Computed values

1. cubic boron monophosphide, tungsten interstitial defect, best-case growth conditions for incorporation, μ_W = -0.32 eV with the elemental standard state as zero: r²SCAN with HSE06 band edges (remark: a lower state may be missing; not checked against measurements) formation energy with Fermi level at valence band top (charge +2) 6.21 eV, formation energy with Fermi level at valence band top (charge +1) 6.56 eV, formation energy with Fermi level at valence band top (charge 0) 7.36 eV, formation energy with Fermi level at valence band top (charge -1) 9.41 eV, formation energy with Fermi level in mid gap 7.36 eV
2. GeSi3 (P-4m2), substitutional gallium impurity at the germanium site, ordered alloy, at the chemical-potential limit that minimizes the defect formation energy, μ_Ga = 0 eV and μ_Ge = 0 eV referenced to the elements: r²SCAN with HSE06 band edges + a hydrogenic model with r²SCAN's band mass (remark: not checked against measurements) formation energy with Fermi level at valence band top (charge 0) 0.87 eV
3. α-gallium sesquioxide (R-3c), substitutional boron impurity at the oxygen site, under the most favourable growth conditions for the dopant, Δμ_B = -1.53 eV and Δμ_O = -3.34 eV relative to the elemental phases: r²SCAN with HSE06 band edges (remark: an unsure finite-size correction; not checked against measurements) formation energy with Fermi level at valence band top (charge +5) -10.25 eV, formation energy with Fermi level at valence band top (charge +4) -8.37 eV
4. CuAu-ordered GaAlAs2 (P-4m2), Cr on Al's site, an ordered alloy, in the growth that favours it most, with chemical potentials relative to the elements of -0.07 eV for Cr and -0.53 eV for Al: r²SCAN with HSE06 band edges (remark: not checked against measurements) formation energy with Fermi level at valence band top (charge +1) 0.97 eV, formation energy with Fermi level at valence band top (charge 0) 1.45 eV, formation energy with Fermi level at valence band top (charge -1) 2.50 eV, formation energy with Fermi level at valence band top (charge -2) 4.25 eV, formation energy with Fermi level in mid gap 1.45 eV
5. alpha-As2Te3 (C2/m), interstitial Mg, with the pure elements as reservoirs: HSE06 (remark: a lower state may be missing; the guest may have taken a host atom's site; not checked against measurements) formation energy with Fermi level at valence band top (charge 0) -0.36 eV
6. GaN (gallium mononitride), substitutional niobium impurity at the gallium site, under the most favourable growth conditions for the dopant, Δμ_Nb = -1.36 eV and Δμ_Ga = -0.01 eV relative to the elemental phases: r²SCAN with HSE06 band edges (remark: not checked against measurements) formation energy with Fermi level at valence band top (charge +2) -2.26 eV, formation energy with Fermi level at valence band top (charge +1) 0.20 eV, formation energy with Fermi level at valence band top (charge 0) 3.29 eV, formation energy with Fermi level in mid gap 0.95 eV
7. cubic Sc2O3 (Ia-3), C on O's site, in the growth that favours it most, with chemical potentials relative to the elements of 0 eV for C and -5.36 eV for O: r²SCAN with HSE06 band edges (remark: an unsure finite-size correction; not checked against measurements) formation energy with Fermi level at valence band top (charge +4) -7.00 eV
8. polar orthorhombic zirconium(IV) oxide, substitutional phosphorus impurity at the oxygen site, 4a Wyckoff site, 3 Zr + 1 O neighbours at a mean 2.23 Å, growth conditions most favourable to the defect, Δμ_P = -0.14 eV, Δμ_O = -4.1 eV: r²SCAN with HSE06 band edges (remark: an unsure finite-size correction; not checked against measurements) formation energy with Fermi level at valence band top (charge +5) -9.67 eV
9. Pb2ZrTiO6 (R3m), interstitial N, in the growth that favours it most, with chemical potentials relative to the elements of -1.03 eV for N: r²SCAN with HSE06 band edges (remark: a lower state may be missing; not checked against measurements) formation energy with Fermi level at valence band top (charge +3) 0.43 eV, formation energy with Fermi level at valence band top (charge +2) 2.02 eV, formation energy with Fermi level at valence band top (charge +1) 3.66 eV, formation energy with Fermi level at valence band top (charge 0) 4.78 eV, formation energy with Fermi level at valence band top (charge -1) 6.50 eV, formation energy with Fermi level in mid gap 4.56 eV
10. tungstenite (tungsten(IV) sulfide) (P63/mmc), substitutional tin impurity at the tungsten site, under the most favourable growth conditions for the dopant, Δμ_Sn = -0.52 eV and Δμ_W = -1.7 eV relative to the elemental phases: r²SCAN+rVV10 with HSE06 band edges (remark: a lower state may be missing; not checked against measurements) formation energy with Fermi level at valence band top (charge +1) 4.18 eV, formation energy with Fermi level at valence band top (charge 0) 4.08 eV
11. 3C-carborundum, substitutional sodium impurity at the silicon site, under the most favourable growth conditions for the dopant, Δμ_Na = 0 eV and Δμ_Si = -0.59 eV relative to the elemental phases: r²SCAN with HSE06 band edges (remark: not converged with the cell's size; the defect may not keep this charge in a larger cell; not checked against measurements) formation energy with Fermi level at valence band top (charge +2) 6.81 eV
12. tetragonal barium metatitanate, substitutional gallium impurity at the barium site, under the most favourable growth conditions for the dopant, Δμ_Ga = 0 eV and Δμ_Ba = -3.34 eV relative to the elemental phases: r²SCAN with HSE06 band edges (remark: the perfect host is probably unstable at 0 K; not checked against measurements) formation energy with Fermi level at valence band top (charge +1) -0.80 eV, formation energy with Fermi level at valence band top (charge -1) 4.70 eV, formation energy with Fermi level in mid gap 0.86 eV
13. alpha-beryllium monoxide, cobalt interstitial defect, best-case growth conditions for incorporation, μ_Co = 0 eV with the elemental standard state as zero: r²SCAN with HSE06 band edges (remark: a lower state may be missing; not checked against measurements) formation energy with Fermi level at valence band top (charge +1) 3.40 eV, formation energy with Fermi level at valence band top (charge 0) 9.90 eV, formation energy with Fermi level at valence band top (charge -1) 16.95 eV, formation energy with Fermi level at valence band top (charge -2) 25.76 eV, formation energy with Fermi level in mid gap 8.18 eV
14. hexagonal La2O3 (P-3m1), Re on La's site, with the pure elements as reservoirs: HSE06 (remark: a hybrid suits this metal reservoir poorly; not checked against measurements) formation energy with Fermi level at valence band top (charge -1) 11.20 eV, formation energy with Fermi level at valence band top (charge -2) 15.83 eV, formation energy with Fermi level at valence band top (charge -4) 25.30 eV
15. AlSb (F-43m), B on Al's site, in the growth that favours it most, with chemical potentials relative to the elements of 0 eV for B and -0.48 eV for Al: r²SCAN+rVV10 with HSE06 band edges (remark: not checked against measurements) formation energy with Fermi level at valence band top (charge 0) 1.61 eV, formation energy with Fermi level at valence band top (charge -2) 5.50 eV, formation energy with Fermi level in mid gap 1.61 eV
16. GaP (gallium monophosphide), substitutional hydrogen impurity at the phosphorus site, under the most favourable growth conditions for the dopant, Δμ_H = -0.71 eV and Δμ_P = -1.05 eV relative to the elemental phases: r²SCAN with HSE06 band edges (remark: an unsure finite-size correction; not checked against measurements) formation energy with Fermi level at valence band top (charge -3) 8.91 eV, formation energy with Fermi level at valence band top (charge -4) 11.47 eV
17. ZnTe (zinc telluride), magnesium interstitial defect, best-case growth conditions for incorporation, μ_Mg = -0.99 eV with the elemental standard state as zero: r²SCAN+rVV10 with HSE06 band edges (remark: a lower state may be missing; not checked against measurements) formation energy with Fermi level at valence band top (charge +2) -0.18 eV, formation energy with Fermi level at valence band top (charge +1) 1.23 eV, formation energy with Fermi level at valence band top (charge -1) 5.65 eV, formation energy with Fermi level at valence band top (charge -2) 7.77 eV, formation energy with Fermi level in mid gap 2.14 eV
18. 2H-moly disulfide (P63/mmc), substitutional potassium impurity at the molybdenum site, under the most favourable growth conditions for the dopant, Δμ_K = -2.29 eV and Δμ_Mo = -2.79 eV relative to the elemental phases: r²SCAN+rVV10 with HSE06 band edges (remark: not converged with the cell's size; not checked against measurements) formation energy with Fermi level at valence band top (charge 0) 6.87 eV, formation energy with Fermi level at valence band top (charge -1) 7.24 eV
19. 2H-MoSe2 (P63/mmc), La on Mo's site, in the growth that favours it most, with chemical potentials relative to the elements of -5.51 eV for La and -1.67 eV for Mo: r²SCAN+rVV10 with HSE06 band edges (remark: not checked against measurements) formation energy with Fermi level at valence band top (charge -1) 5.47 eV, formation energy with Fermi level at valence band top (charge -2) 6.26 eV, formation energy with Fermi level at valence band top (charge -3) 7.46 eV, formation energy with Fermi level in mid gap 4.77 eV
20. HfZrO4 (hafnium zirconate) (P21), substitutional germanium impurity at the zirconium site, ordered alloy, at the chemical-potential limit that minimizes the defect formation energy, μ_Ge = -3.38 eV and μ_Zr = -9.04 eV referenced to the elements: r²SCAN with HSE06 band edges (remark: not checked against measurements) formation energy with Fermi level at valence band top (charge +2) -0.38 eV, formation energy with Fermi level at valence band top (charge 0) 1.32 eV, formation energy with Fermi level at valence band top (charge -1) 5.35 eV, formation energy with Fermi level at valence band top (charge -2) 8.87 eV, formation energy with Fermi level in mid gap 1.32 eV
21. zircon-type hafnium(IV) silicate, substitutional ruthenium impurity at the hafnium site, under the most favourable growth conditions for the dopant, Δμ_Ru = -1.39 eV and Δμ_Hf = -9.45 eV relative to the elemental phases: r²SCAN with HSE06 band edges (remark: an unsure finite-size correction; not checked against measurements) formation energy with Fermi level at valence band top (charge -4) 22.95 eV
22. InP (indium monophosphide), substitutional vanadium impurity at the indium site, under the most favourable growth conditions for the dopant, Δμ_V = -1.57 eV and Δμ_In = -0.46 eV relative to the elemental phases: r²SCAN+rVV10 with HSE06 band edges (remark: the defect may not keep this charge in a larger cell; not checked against measurements) formation energy with Fermi level at valence band top (charge +2) 1.52 eV
23. MgO (magnesium monoxide), substitutional beryllium impurity at the magnesium site, under the most favourable growth conditions for the dopant, Δμ_Be = -0.01 eV and Δμ_Mg = 0 eV relative to the elemental phases: r²SCAN with HSE06 band edges + a polaron self-interaction correction (remark: not checked against measurements) formation energy with Fermi level at valence band top (charge +1) 0.78 eV
24. cubic boron monoarsenide (F-43m), substitutional beryllium impurity at the boron site, under the most favourable growth conditions for the dopant, Δμ_Be = -0.71 eV and Δμ_B = -0.24 eV relative to the elemental phases: r²SCAN with HSE06 band edges (remark: not checked against measurements) formation energy with Fermi level at valence band top (charge -1) 1.31 eV, formation energy with Fermi level in mid gap 0.39 eV